At the DFT-HSE06 level, actinium oxide (Ac2O3) in #164 shows a computed minimum direct energy gap of 5.29 eV. According to r²SCAN+U, CuNiO2 in #141 has a computed minimum direct energy gap of 1.22 eV. According to DFT-HSE06, Tl8Al4Si2Te3Se11 in #1 has a computed minimum direct energy gap of 1.95 eV and a computed band-gap energy (incl. SOC) of 1.58 eV. According to DFT-HSE06, barium magnesium carbonate (BaMg(CO3)2) in #167 has a computed minimum direct energy gap of 6.28 eV.